First-principles data

Calculations on HNEt2 adsorbed on bare W(110) (coverage 0.88 × 10¹⁴ cm⁻², molecular state) with r²SCAN+rVV10 yield a shortest bond from adsorbate N to surface W of 2.32 Å, a largest change in C-N bond length on adsorption of 0.039 Å and a largest change in C-H bond length on adsorption of -0.014 Å.